DFT results

intermetallic V3Ta5 [P4/mmm]; PET-OMat-S (machine-learned potential); B_0 176 GPa
SnPbCd2Br4I4 [P-1], +2.25% biaxial strain in the (100) plane; LDA; average electron effective mass 0.34 m_e
CsAlSe2 [C2/c]; AM05; average electron effective mass 0.28 m_e
neptunium(III) iodide, ultrathin sheet; HSE; VBM depth below vacuum 5.85 eV
KLiZnO2 [C2/m]; r²SCAN; computed bandgap 2.87 eV
rubidium technetium oxide (Rb3TcO4) [I-42m], -2% uniaxial strain along [100]; WC; average electron effective mass 1.47 m_e
ordered In0.5Al0.5Sb0.5As0.5 [Pmm2]; GW (G0W0 from PBE); computed E_g^dir 0.672 eV
intermetallic FeCoCd [P63/mmc]; PET-OMat-S (machine-learned potential); E_f 0.42 eV per atom
ordered Mg0.5Hg0.25Zn0.25Se0.25Te0.75 [Pmm2]; mBEEF; computed bandgap 1.42 eV
ScTiCu [Cmmm]; PET-OMat-S (machine-learned potential); average volume per atom 17.3 Å^3/atom
ordered AlZrSe1.5S1.5 [Pm], on the lattice of Sc2Zr2Se3S3; GGA-PBEsol; Θ_D (elastic) 294.9 K
yttrium hafnium oxide (Y2HfO5) [Cmcm]; PBE0@PBE; computed bandgap 6.63 eV
nickel germanide (Ni7Ge) [P-6m2], +1.2% biaxial strain in the (0001) plane; PBEsol+DMFT; highest long-lived on-site d-electron moment in the paramagnetic (PM) phase 0.315 Bohr magnetons; largest instantaneous d-shell magnetic moment 1.039 Bohr magnetons; m*/m_band 1.991
intermetallic BaCuAg2In [I4mm], +3% uniaxial strain along [001], other dimensions held; r²SCAN; mean NN distance 2.854 Å; minimum first-shell distance around Cu 2.685 Å; d_max from Cu to its first coordination shell 2.695 Å
potassium lithium zinc telluride (KLiZnTe2) [I-4m2]; WC; average volume per atom 27.6 Å^3/atom
PuNTe [P4/nmm]; SevenNet-l3i5 (machine-learned potential); average volume per atom 18.8 Å^3/atom
Ge2H8N2 [P21/c], at 2 GPa; DD-r²SCANH; computed bandgap 5.42 eV
AuSbTe [C2/c]; r²SCAN; E_f -0.14 eV per atom
intermetallic CoCuAl2 [I4/mmm]; PET-OMat-S (machine-learned potential); E_f -0.39 eV per atom
Hg3Be5S7Se [P3m1]; r²SCAN; computed bandgap 0.64 eV
Ag3Mn3VSe8 [R-3m]; r²SCAN; average volume per atom 20.9 Å^3/atom
Na2ScSbS4 [P2/m]; GGA-PBEsol; average electron effective mass 0.83 m_e
dolomite CaMgC2O6, -0.8% uniaxial strain along [11-20]; r²SCAN (remark: doubtful: two programs disagree under PBEsol); average electron effective mass 1.66 m_e
magnesium lanthanum tantalum oxide (Mg2LaTaO6) [R-3], at 5 GPa; r²SCAN; unit cell dimension a 5.521 Å; cell parameter along the c axis 14.17 Å; mass per unit volume 6.183 g/cm^3; mean NN distance 2.028 Å; minimum first-shell distance around La 2.392 Å; d_max from La to its first coordination shell 2.392 Å
TiPt2S2Se4 [P-3m1], +2% biaxial strain in the (0001) plane; r²SCAN+D3(BJ); out-of-plane strain normal to (0001) -3.048 %
NbW3S7Te [P3m1]; LDA; electronic DOS in a window of about ±0.4 eV centered on the Fermi energy 0.219 states/eV per atom
intermetallic Mo3Fe [Pm-3n]; BEEF-vdW; softest optical mode frequency at q = 0 (negative if unstable) 138.2 cm-1
PbH3Br [Cmc21], at 7.5 GPa; HSE06+D3; average electron effective mass 0.26 m_e
ordered In0.5Ga0.5As0.75Sb0.25 [Fmm2]; SevenNet-0 (machine-learned potential); E_f -0.23 eV per atom
yttrium chromium silicide (YCr2Si2) [I4/mmm]; PBEsol+DMFT; highest long-lived on-site d-electron moment in the paramagnetic (PM) phase 2.735 Bohr magnetons; largest instantaneous d-shell magnetic moment 3.220 Bohr magnetons
Ta3Ni [Pm-3n]; r²SCAN; average volume per atom 16.2 Å^3/atom
CsTcBr6 [R-3m]; r²SCAN; electronic DOS in a window of about ±0.2 eV centered on the Fermi energy 1.225 states/eV per atom